DFT results

At the MS-PBEl level, Co1 Ge1 Re1 (space group P-62m) (on the lattice of MnCoGe) shows a total magnetic moment per atom of 0.27 μB per atom.
According to HSE06 hybrid DFT, Cd5 Mg1 Se4 Te2 (space group P3m1) (+1.6% uniaxial strain along [11-20], other dimensions held) has a calculated minimum vertical band gap of 1.025 eV, a strain energy per atom of 1.368 meV atom⁻¹ and a σ (uniaxial, tension positive) of 1.057 GPa.
According to PBEsol+DMFT, Mn4 Pb1 Si3 Sr2 (space group Amm2) (on the lattice of Sr2Mn4Si3Ge) has a calculated E_gap of 0.00 eV.
At the PBEsol+DMFT level, Fe2 In3 (space group P-3m1) (+2% biaxial strain in the (0001) plane, other dimensions held) shows a maximum PM-phase persistent d-shell moment of 1.885 μB, an instantaneous d-shell moment (maximum over sites) of 2.338 μB and a quasiparticle mass enhancement of 5.097.
According to ωB97X, As1 Au3 Bi1 Na2 Rb1 (space group R3m) has a calculated minimum vertical band gap of 4.466 eV.
According to PET-OMat-S (machine-learned potential), ordered AgAlSTe0.5Se0.5 (space group P1) (P1 order with 50% unlike pairs) has a volume per atom of 24.7 Å³ per atom.
At the HSE06 hybrid DFT level, As1 Be1 P1 Rb4 (space group Cm) shows an energy difference ΔE with respect to the R3m ordered configuration of -0.635 meV atom⁻¹.
According to DFT (PBEsol), Ge6 O1 Pb2 (space group P-3m1) has a volume per atom of 20.5 Å³ per atom.